bare iridium (111) substrate, band of the twist of CH2 bonded to two C (mixed with the wag of CH2 bonded to C and Ir; the higher in wavenumber of 2 such; one mode per cell) at the reacting site after the step Ru(EtCp)2 → C14H17Ru* + H* (Ru(EtCp)2 dissociates at a C-H bond of an ethyl's CH3), 1.0 nm² cell by PBEsol (remark: not checked against measurements; the product may have lower forms) → infrared intensity (per cell, field normal to the surface) 0.3 km/mol
Zr(NEtMe)4 adsorbed on Si(111), with one Cl on each top Si atom, coverage 0.65 per nm², intact by r2SCAN+rVV10 (remark: not checked against measurements; the gap nearly closes, so it's sensitive to the cell and method) → adsorption energy (negative if bound) -0.69 eV
zinc-blende Si$_{0.5}$Ge$_{0.5}$ (space group F$\bar{4}$3m), Si-site S, an ordered alloy, charge 0, Td symmetry, atom: the defect's S, with 4 Ge as neighbours by r²SCAN (remark: the cell may be too small; may depend on the cell's size and k-points) → single-atom (Einstein) wavenumber (stiffest axis, with all other atoms held) 182 cm-1, single-atom (Einstein) wavenumber (middle axis, with all other atoms held) 182 cm-1, single-atom (Einstein) wavenumber (softest axis, with all other atoms held) 181 cm-1
β-Si3N4(0001) with 6.0 NH2 and 6.0 NH per nm², reaction N-AlCl2* + NH3 + NH3 → N-AlCl(NH2)* + NH3·HCl (co-reactant's ligand exchange; following N-H* + AlCl3 → N-AlCl2* + HCl; the grafted Al is bonded to one N and two NH2 of the surface), 1.50 nm² cell by RPBE//r2SCAN+rVV10 (remark: r2SCAN+rVV10 missed its lab check on barriers; other bonds change too; the saddle covers only part of the step) → activation barrier (from an intermediate) 0.64 eV, transition-state energy (relative to the separated reactants) 0.27 eV, reverse barrier (from an intermediate) 0.51 eV
amorphous In-Ga-Zn oxide (In:Ga:Zn = 1:3:6), defect-free by LAK ΔSCF on r2SCAN geometries (remark: such values missed their lab check; a learned potential made the glass) → change in the mean binding-energy difference O 1s less In 3d (relative to crystalline In2O3, highest of 8 quenched samples) 0.39 eV, scatter (1σ) of the change in the mean binding-energy difference O 1s less In 3d (over 8 quenched samples) 0.11 eV, change in the mean binding-energy difference O 1s less Zn 2p (relative to crystalline ZnO, mean over 8 quenched samples) -0.25 eV, change in the mean binding-energy difference O 1s less Zn 2p (relative to crystalline ZnO, lowest of 8 quenched samples) -0.28 eV, change in the mean binding-energy difference O 1s less Zn 2p (relative to crystalline ZnO, highest of 8 quenched samples) -0.22 eV, scatter (1σ) of the change in the mean binding-energy difference O 1s less Zn 2p (over 8 quenched samples) 0.02 eV
gas-phase dissociative electron attachment e⁻ + CrO2(NMe2)2 → CrO2(NMe2) + NMe2⁻ by r2SCAN-D4//ωB97X-D3(BJ) (remark: not checked against measurements; the double hybrid and the other functionals disagree) → thermochemical threshold energy at 0 K 2.16 eV
monoclinic hafnium oxide, complex of Hf-site La and Hf-site Sc, charge -1, spin 1/2, about C1 symmetry, nucleus: La with 7 O at 2.23 to 2.47 Å, part of the defect, 2.35 Å from the atom with the most spin by r2SCAN on HSE06 geometries (remark: this charge is never the stable one) → net spin on the atom (in its Voronoi cell) 0.026 electrons
reaction cyclo[CH(SiI$_3$)CHCHCHCH]* → cyclo[CH(SiI$_2$)CHCHCHCH]* + I* on Si-terminated Mo$_5$Si$_3$(110) by rev-vdW-DF2 (remark: not checked against measurements) → reaction energy (each species adsorbed separately) -1.87 eV
zinc oxide (ZnO), complex of Zn-site Ga and O-site N, charge +1, spin 1/2, about Cs symmetry, nucleus: Ga with 3 O at 1.87 to 1.88 Å and 1 N at 1.89 Å, part of the defect, 1.89 Å from the atom with the most spin by DD-PBE0 on HSE06 geometries (remark: the isotropic part lacks core polarization) → isotropic ⁶⁹Ga hyperfine coupling a -113 MHz, axial ⁶⁹Ga hyperfine coupling b (A∥ = a + 2b) 2.32 MHz
bare (111) slab of bixbyite-phase In$_2$O$_3$, C atom (bonded to 3 H and O) of intact adsorbed MeOH, coverage 0.56 per nm² by r2SCAN ΔSCF on r2SCAN+rVV10 geometries (remark: not checked against measurements) → core-level C 1s binding-energy shift (relative to C bonded to 3 H and O in gaseous MeOH) -0.52 eV, initial-state part of the C 1s shift (relative to C bonded to 3 H and O in gaseous MeOH) 0.86 eV, final-state (screening) part of the C 1s shift (relative to C bonded to 3 H and O in gaseous MeOH) -1.38 eV
Ge-O bond breaking by H$_2$O$_2$(aq), without O-O scission, in SiGe modeled as a Ge(SiH$_3$)$_3$-OH cluster, 3 further explicit waters, etchant at 1 mol/L, direct path with no adduct by PBE0-D3(BJ)/SMD//B3LYP-D4 (remark: this method missed its lab check) → Gibbs energy barrier at 25 °C (largest rise from the reactants or any minimum reached first) 97.9 kJ/mol, log10 of the Eyring rate per bond in s⁻¹ (25 °C, 1 mol/L of etchant) -4.4
adsorbate-free Cu(110) surface, ordered monolayer of the amine C6H7N (R-NH2 → RNH2*, R = phenyl), 4.46 molecules per nm², 2 per cell by BEEF-vdW on rev-vdW-DF2 geometries (remark: not checked against measurements) → work function of the uncoated surface 4.66 eV